Computed values

hybrid DFT (HSE06) run on Cs2SnPbSe6 (P1, #1), under biaxial strain of +1% in the (001) plane (remark: doubtful: it relaxed to a cell whose proportions differ from the given one's by over 8%) finished: computed energy gap = 1.43 eV
hybrid DFT (HSE06) run on Nb8Mn (Fmmm, #69), at p = 4 GPa finished: computed energy gap = 0.00 eV
hybrid DFT (HSE06) run on La4N2O3 (C2/m, #12), +2.4% biaxial strain parallel to (001), zero out-of-plane strain finished: computed energy gap = 2.84 eV
DFT (r2SCAN) run on Hf3TiP4 (P-6m2, #187), P-6m2 ordering, 0% unlike pairs finished: computed energy gap = 0.00 eV